| Compound | Space group | Functional | Average distance from the Lu site to its 5 nearest neighbors [Å] |
|---|---|---|---|
| Ba2Lu2O5 | C2/m | DFT (r2SCAN) | 2.181 |